Computed values

## V_O3 (threefold site) adjacent to Nb and La in HfO2 with Δμ(O) = −3 eV
HSE06 hybrid DFT results
remark: Fermi level 2 eV below the conduction edge
formation energy (E_form): 2.91 eV